First-principles data

When a freestanding sheet of indium selenide InSe is calculated with PBEsol, the electron affinity (EA) is 3.72 eV.